First-principles data

Q: What does harmonic transition-state theory on optB88-vdW//rev-vdW-DF2 give for the reaction MoO2(C2H5)F* + H* → MoO2F* + C2H6* on the Mo(110) surface (remark: the same calculation in rev-vdW-DF2 missed its lab check on barriers; the saddle is only one stage's, and another may be higher; DFT didn't follow the whole path)?
A: The log10(kf/s⁻¹) at 200 °C, per site at unit coverages is 5.4, the log10(kf/s⁻¹) at 300 °C, per site at unit coverages is 6.9, the log10(kf/s⁻¹) at 400 °C, per site at unit coverages is 7.9 and the log10 of the reverse rate constant in s⁻¹ at 300 °C, per site at unit coverages is 7.0.

Task: estimate the harmonic transition-state theory on optB88-vdW//rev-vdW-DF2 result for the reaction Ru(Me-amd)2(CO)2* + O* → Ru(Me-amd)(CO)2* + CH3NC(CH3)(O)NCH3* on Ru(0001) (Me-amd: N,N'-dimethylacetamidinate) (remark: the same calculation in rev-vdW-DF2 missed its lab check on barriers; only an estimate, as no saddle converged).
Answer: log10(kf/s⁻¹) at 200 °C, per site at unit coverages 1.1, log10(kf/s⁻¹) at 300 °C, per site at unit coverages 3.3, log10(kf/s⁻¹) at 400 °C, per site at unit coverages 4.9 and log10 of the reverse rate constant in s⁻¹ at 300 °C, per site at unit coverages 1.6